{"compound": "α'-strontium orthosilicate", "space_group": "Pnma", "method": "r²SCAN", "ΔEf [eV atom⁻¹]": -3.3, "experimental value": "formation enthalpy = -2305 kJ/mol (orthorhombic, 298 K)"}
{"compound": "gadolinium vanadate", "space_group": "I4₁/amd", "method": "r²SCAN", "ΔEf [eV atom⁻¹]": -3.3}
{"compound": "GdTi₀.₅Sc₀.₅O₃", "space_group": "Pnma", "system": "substitutionally disordered alloy", "method": "r2SCAN+U", "ΔEf [eV atom⁻¹]": -3.7}
{"compound": "YBiSe₃", "space_group": "R3m", "method": "r2SCAN+rVV10", "ΔEf [eV atom⁻¹]": -1.3}
{"compound": "Li₂TcI₆", "space_group": "R3̄", "method": "r2SCAN+rVV10", "ΔEf [eV atom⁻¹]": -0.7}
{"compound": "Al₀.₇₅Sc₀.₂₅F₃", "space_group": "R3̄c", "system": "substitutionally disordered alloy", "method": "r²SCAN", "ΔEf [eV atom⁻¹]": -4.0}
{"compound": "CoRh₂Se₄", "space_group": "C2/m", "method": "r²SCAN", "ΔEf [eV atom⁻¹]": -0.4}
{"compound": "PdSeO4", "space_group": "C2/c", "method": "r²SCAN", "ΔEf [eV atom⁻¹]": -0.6}